Simulation summary

With r2SCAN, we obtain for monoclinic InGaSTe2 in Cc an ε∞ (isotropic average) of 7.251 and a long-wavelength index of refraction (isotropic average) of 2.693.
With r2SCAN, we obtain for stannite Zn2CuInS4 in I-42m (remark: doubtful) an ε∞ (isotropic average) of 6.574 and a long-wavelength index of refraction (isotropic average) of 2.564.